First-principles data

reaction Sc(N(CH3)2)3* → Sc(N(CH3)2)2* + N(CH3)2* on Sc/Si-terminated ScSi(010) (axes c < a < b) / rev-vdW-DF2 / TS Sc···N distance (bond cleavage): 4.00 Å / magnitude of the imaginary vibrational wavenumber at the saddle point, slab kept rigid: 42 cm^-1 / net adsorbate charge at the transition state from Bader analysis: -0.80 e / zero-point energy correction to the forward activation energy: -0.05 eV